* rock-salt scandium mononitride, -2.4% uniaxial strain along [110], other dimensions held: DFT-PBEsol mean nearest-neighbour (NN) spacing 2.206 Å, d_min(N–first shell) 2.206 Å, longest N–neighbour distance in the first coordination sphere 2.232 Å
* InPb2TaO6 [P4/mmm], at 12 GPa: PBE0@PBE computed bandgap energy 3.67 eV
* ordered Mg0.25Zn0.75S [No. 156], +1% biaxial strain in the (0001) plane: DFT-PBEsol elastic strain energy 1.520 meV per atom, mean biaxial stress (tension positive) 1.333 GPa
* ordered Ta0.5Nb0.5Ru [No. 123], -1.5% biaxial strain in the (100) plane: DFT-PBE (remark: doubtful) average Fermi velocity 3.748 10⁵ m/s